First-principles data

compound; symmetry; method; ΔH_f [eV atom⁻¹]; experimental value
trigonal Al2 Mg1 S4; P-3m1, no. 164; r2SCAN+rVV10; -1.38; -
CdIn2SnN4; I-42m; DFT (r2SCAN); 0.02; -
triclinic N2 O11 Zr7; P1, no. 1; r2SCAN+rVV10; -3.44; -
orthorhombic C2 Ti1 V2; Immm, no. 71; DFT (PBEsol); -0.70; -
Ba2AlGe2; C2/m; DFT (r2SCAN); -0.60; -
alpha-RbN3; I4/mcm, no. 140; HSEsol; -0.12; formation enthalpy = -0.0011 eV/atom (298 K)
rhombohedral Ca2 Rh1 Zn6; R-3m, no. 166; DFT (r2SCAN); -0.34; -
orthorhombic Al2 Pt1 Sc1; Cmcm, no. 63; DFT (r2SCAN); -1.05; -